Computed values

- H-lanthanum borate (#11), temperature: 1300, phases: crystal: DFT-r2SCAN volume of the crystal at 1300 K, by ab initio dynamics 13.72 Å³ per atom